Simulation summary

crystal; symmetry; theory; result
Ti5InSb2; I4/mcm, No. 140; r2SCAN; "titanium 3d occupation number per atom 3.0; centroid of the occupied Ti 3d PDOS (EF = 0) -1.40 eV; indium 5s occupation number per atom 1.1; centroid of the occupied In 5s PDOS (EF = 0) -6.48 eV; indium 5p occupation number per atom 2.7; centroid of the occupied In 5p PDOS (EF = 0) -2.85 eV"
Ba2ZnGa5; Cmcm; r2SCAN; "gallium 4p occupation number per atom 2.4; centroid of the occupied Ga 4p PDOS (EF = 0) -2.64 eV"
SrPtSn2; P21/m, No. 11; r2SCAN; "platinum 5d occupation number per atom 9.1; centroid of the occupied Pt 5d PDOS (EF = 0) -3.56 eV; tin 5s occupation number per atom 1.5; centroid of the occupied Sn 5s PDOS (EF = 0) -7.62 eV; tin 5p occupation number per atom 3.0; centroid of the occupied Sn 5p PDOS (EF = 0) -2.88 eV"
Ca2Zn3Al4Sn; P-4m2; r2SCAN; "tin 5p occupation number per atom 3.1; centroid of the occupied Sn 5p PDOS (EF = 0) -3.92 eV"
CsBa2SnS4Cl; I4/mcm; r2SCAN+rVV10; "cesium 5p occupation number per atom 6.0; centroid of the occupied Cs 5p PDOS (E_VBM = 0) -6.87 eV; barium 5p occupation number per atom 6.0; centroid of the occupied Ba 5p PDOS (E_VBM = 0) -11.83 eV; tin 5s occupation number per atom 1.1; centroid of the occupied Sn 5s PDOS (E_VBM = 0) -7.99 eV"
Sr2MgIr3Sb4; P-4m2; r2SCAN; "iridium 5d occupation number per atom 8.4; centroid of the occupied Ir 5d PDOS (EF = 0) -2.55 eV; antimony 5s occupation number per atom 1.6; centroid of the occupied Sb 5s PDOS (EF = 0) -10.09 eV; antimony 5p occupation number per atom 3.8; centroid of the occupied Sb 5p PDOS (EF = 0) -3.68 eV"
KAg3Te2; C2/m, No. 12; r2SCAN+rVV10; "tellurium 5p occupation number per atom 4.9; centroid of the occupied Te 5p PDOS (E_VBM = 0) -2.61 eV"
Cs2AgGeCl5; Cmc21, No. 36; r2SCAN+rVV10; "cesium 5p occupation number per atom 6.0; centroid of the occupied Cs 5p PDOS (E_VBM = 0) -7.30 eV; silver 4d occupation number per atom 9.9; centroid of the occupied Ag 4d PDOS (E_VBM = 0) -1.88 eV; germanium 4s occupation number per atom 1.9; centroid of the occupied Ge 4s PDOS (E_VBM = 0) -6.23 eV"
Na3Pd3In2; P-62m, No. 189; r2SCAN; "palladium 4d occupation number per atom 9.5; centroid of the occupied Pd 4d PDOS (EF = 0) -2.74 eV; indium 5s occupation number per atom 1.2; centroid of the occupied In 5s PDOS (EF = 0) -5.98 eV; indium 5p occupation number per atom 2.3; centroid of the occupied In 5p PDOS (EF = 0) -2.91 eV"
Y6NiCu2; Immm, No. 71; r2SCAN; "yttrium 4d occupation number per atom 2.1; centroid of the occupied Y 4d PDOS (EF = 0) -1.40 eV; nickel 3d occupation number per atom 8.8; centroid of the occupied Ni 3d PDOS (EF = 0) -1.82 eV; copper 3d occupation number per atom 9.7; centroid of the occupied Cu 3d PDOS (EF = 0) -3.43 eV"
La3PuO6; R-3, No. 148; r2SCAN+U; "lanthanum 5d occupation number per atom 1.2; centroid of the occupied La 5d PDOS (E_VBM = 0) -4.60 eV; lanthanum 4f occupation number per atom 0.2; centroid of the occupied La 4f PDOS (E_VBM = 0) -3.88 eV; plutonium 6d occupation number per atom 1.2; centroid of the occupied Pu 6d PDOS (E_VBM = 0) -4.69 eV"
BaPd2Sn2; P21/m, No. 11; r2SCAN; "tin 5p occupation number per atom 2.9; centroid of the occupied Sn 5p PDOS (EF = 0) -2.56 eV"